{"compound": "Mn at the Σ3 symmetric tilt boundary with (112) boundary plane and [1-10] tilt axis in fcc Rh", "system": "1 solute atom per 0.71 nm²", "method": "GGA-PBEsol", "remark": "the same calculation in r2SCAN missed its lab check", "segregation energy from a substitutional site in bulk Rh (negative if bound) (most stable site) [eV]": -0.02}